Simulation summary

Task: estimate the hybrid DFT (HSE06) result for a defect pair of N on the C site and a C monovacancy in 4H-SiC (charge-state-specific ground-state geometry) (remark: not checked against measurements).
Answer: CTL (0/-1) referenced to the valence band edge, cell volume changed hydrostatically by -1.5% 2.169 eV, CTL (0/-1) referenced to the valence band edge, cell volume changed hydrostatically by +1.5% 2.126 eV, Fermi level above EV at which the stable charge state changes between 0 and -1, with -2% biaxial strain in the (001) plane 2.192 eV, defect level E(0/-1) − Ev in the most stable orientation, uniaxially stressed along [100] to -1% strain 2.081 eV and defect level E(0/-1) − Ev in the most stable orientation, uniaxially stressed along [100] to +1% strain 2.045 eV

Q: What does hybrid DFT (HSE06) give for an Ir interstitial defect in β-Si3N4 (charge-state-specific ground-state geometry) (remark: the supercell may bias an open shell's anisotropy; not checked against measurements)?
A: The CTL (0/-1) referenced to the valence band edge, cell volume changed hydrostatically by -1.5% is 3.284 eV, the CTL (0/-1) referenced to the valence band edge, cell volume changed hydrostatically by +1.5% is 3.275 eV, the Fermi level above EV at which the stable charge state changes between 0 and -1, with -2% biaxial strain in the (001) plane is 3.198 eV, the Fermi level above EV at which the stable charge state changes between 0 and -1, with +2% biaxial strain in the (001) plane is 3.318 eV, the defect level E(0/-1) − Ev in the most stable orientation, uniaxially stressed along [100] to -1% strain is 3.155 eV and the defect level E(0/-1) − Ev in the most stable orientation, uniaxially stressed along [100] to +1% strain is 3.143 eV.

Q: What does hybrid DFT (HSE06) give for substitutional Pd in Si-I (charge-state-specific ground-state geometry)?
A: The CTL (+2/+1) referenced to the valence band edge, cell volume changed hydrostatically by -1.5% is 0.048 eV and the CTL (+2/+1) referenced to the valence band edge, cell volume changed hydrostatically by +1.5% is 0.065 eV.

Q: What does hybrid DFT (HSE06) give for a Hf monovacancy in zircon-type HfSiO4 (charge-state-specific ground-state geometry) (remark: not checked against measurements)?
A: The CTL (0/-2) referenced to the valence band edge, cell volume changed hydrostatically by -1.5% is 1.808 eV, the CTL (0/-2) referenced to the valence band edge, cell volume changed hydrostatically by +1.5% is 1.726 eV, the Fermi level above EV at which the stable charge state changes between 0 and -2, with -2% biaxial strain in the (001) plane is 1.853 eV, the Fermi level above EV at which the stable charge state changes between 0 and -2, with +2% biaxial strain in the (001) plane is 1.695 eV, the defect level E(0/-2) − Ev in the most stable orientation, uniaxially stressed along [100] to -1% strain is 1.755 eV and the defect level E(0/-2) − Ev in the most stable orientation, uniaxially stressed along [100] to +1% strain is 1.717 eV.

Q: What does hybrid DFT (HSE06) give for W on the Hf site in ordered Hf0.5Zr0.5O2 (No. 7) (ordered alloy, lowest-energy configuration for each charge state) (remark: the supercell may bias an open shell's anisotropy; not checked against measurements)?
A: The CTL (+1/0) referenced to the valence band edge, cell volume changed hydrostatically by -1.5% is 3.501 eV, the CTL (+1/0) referenced to the valence band edge, cell volume changed hydrostatically by +1.5% is 3.427 eV, the Fermi level above EV at which the stable charge state changes between +1 and 0, with -2% biaxial strain in the (001) plane is 3.533 eV, the CTL (+1/0) referenced to the valence band edge at -1% strain, uniaxial loading along [100] is 3.437 eV and the CTL (+1/0) referenced to the valence band edge at +1% strain, uniaxial loading along [100] is 3.479 eV.

Q: What does hybrid DFT (HSE06) give for a Co interstitial defect in sapphire (Al2O3) (charge-state-specific ground-state geometry) (remark: the supercell may bias an open shell's anisotropy; not checked against measurements)?
A: The CTL (+3/+2) referenced to the valence band edge, cell volume changed hydrostatically by -1.5% is 2.054 eV, the CTL (+3/+2) referenced to the valence band edge, cell volume changed hydrostatically by +1.5% is 2.070 eV, the Fermi level above EV at which the stable charge state changes between +3 and +2, with -2% biaxial strain in the (001) plane is 2.043 eV, the Fermi level above EV at which the stable charge state changes between +3 and +2, with +2% biaxial strain in the (001) plane is 1.872 eV, the CTL (+3/+2) referenced to the valence band edge at -1% strain, uniaxial loading along [100] is 2.054 eV and the CTL (+3/+2) referenced to the valence band edge at +1% strain, uniaxial loading along [100] is 2.030 eV.

Task: estimate the hybrid DFT (HSE06) result for a defect pair of B on the Mg site and F on the O site in MgO (No. 225) (charge-state-specific ground-state geometry) (remark: the supercell may bias an open shell's anisotropy; not checked against measurements).
Answer: CTL (+2/+1) referenced to the valence band edge, cell volume changed hydrostatically by -1.5% 5.164 eV, CTL (+2/+1) referenced to the valence band edge, cell volume changed hydrostatically by +1.5% 5.237 eV, Ev-referenced +2/+1 charge-state transition energy at -2% biaxial strain in the (001) plane, most favourable orientation 5.093 eV, Ev-referenced +2/+1 charge-state transition energy at +2% biaxial strain in the (001) plane, most favourable orientation 5.240 eV, defect level E(+2/+1) − Ev in the most stable orientation, uniaxially stressed along [110] to -1% strain 5.143 eV and defect level E(+2/+1) − Ev in the most stable orientation, uniaxially stressed along [110] to +1% strain 5.158 eV

Q: What does hybrid DFT (HSE06) give for a defect pair of a N monovacancy and a H interstitial defect in wurtzite AlN (charge-state-specific ground-state geometry) (remark: not checked against measurements)?
A: The CTL (-1/-2) referenced to the valence band edge, cell volume changed hydrostatically by -1.5% is 5.278 eV, the CTL (-1/-2) referenced to the valence band edge, cell volume changed hydrostatically by +1.5% is 5.210 eV, the Fermi level above EV at which the stable charge state changes between -1 and -2, with -2% biaxial strain in the (001) plane is 5.409 eV, the Fermi level above EV at which the stable charge state changes between -1 and -2, with +2% biaxial strain in the (001) plane is 5.056 eV, the defect level E(-1/-2) − Ev in the most stable orientation, uniaxially stressed along [100] to -1% strain is 5.287 eV and the defect level E(-1/-2) − Ev in the most stable orientation, uniaxially stressed along [100] to +1% strain is 5.228 eV.

Q: What does hybrid DFT (HSE06) give for an As-on-Ga antisite in CuAu-type In0.5Ga0.5As (ordered alloy, lowest-energy configuration for each charge state) (remark: not checked against measurements)?
A: The CTL (+1/0) referenced to the valence band edge, cell volume changed hydrostatically by -1.5% is 0.570 eV, the Fermi level above EV at which the stable charge state changes between +1 and 0, with -2% biaxial strain in the (001) plane is 0.524 eV, the charge-state transition level (+1/0) referenced to the VBM under uniaxial stress along [100] of the tetragonal cell giving -1% strain is 0.501 eV and the charge-state transition level (+1/0) referenced to the VBM under uniaxial stress along [100] of the tetragonal cell giving +1% strain is 0.513 eV.

Q: What does hybrid DFT (HSE06) give for a defect pair of Al on the Ti site and N on the O site in anatase (TiO2) (charge-state-specific ground-state geometry) (remark: the pair may not be bound; the supercell may bias an open shell's anisotropy; not checked against measurements)?
A: The CTL (+1/-2) referenced to the valence band edge, cell volume changed hydrostatically by -1.5% is 2.351 eV, the Fermi level above EV at which the stable charge state changes between +1 and -2, with -2% biaxial strain in the (001) plane is 2.521 eV and the defect level E(+1/-2) − Ev in the most stable orientation, uniaxially stressed along [100] to -1% strain is 2.448 eV.

Task: estimate the hybrid DFT (HSE06) result for Ni on the In site in bixbyite In2O3 (charge-state-specific ground-state geometry) (remark: the supercell may bias an open shell's anisotropy; not checked against measurements).
Answer: CTL (0/-1) referenced to the valence band edge, cell volume changed hydrostatically by -1.5% 1.544 eV, CTL (0/-1) referenced to the valence band edge, cell volume changed hydrostatically by +1.5% 1.384 eV, Ev-referenced 0/-1 charge-state transition energy at -2% biaxial strain in the (001) plane, most favourable orientation 1.567 eV, Ev-referenced 0/-1 charge-state transition energy at +2% biaxial strain in the (001) plane, most favourable orientation 1.393 eV, defect level E(0/-1) − Ev in the most stable orientation, uniaxially stressed along [110] to -1% strain 1.514 eV and defect level E(0/-1) − Ev in the most stable orientation, uniaxially stressed along [110] to +1% strain 1.471 eV

Q: What does hybrid DFT (HSE06) give for a defect pair of N on the O site and a H interstitial defect in monoclinic HfO2 (No. 14) (charge-state-specific ground-state geometry) (remark: the pair may not be bound; its two charges lie on unlike sites or axes; not checked against measurements)?
A: The CTL (0/-2) referenced to the valence band edge, cell volume changed hydrostatically by -1.5% is 4.635 eV, the CTL (0/-2) referenced to the valence band edge, cell volume changed hydrostatically by +1.5% is 4.548 eV, the Fermi level above EV at which the stable charge state changes between 0 and -2, with +2% biaxial strain in the (001) plane is 4.525 eV, the CTL (0/-2) referenced to the valence band edge at -1% strain, uniaxial loading along [100] is 4.642 eV and the CTL (0/-2) referenced to the valence band edge at +1% strain, uniaxial loading along [100] is 4.517 eV.